Computed values

Al5Sb3Te3(010) (space group Pmm2)
functional: r²SCAN+rVV10
surface energy σ: 0.71 J m-2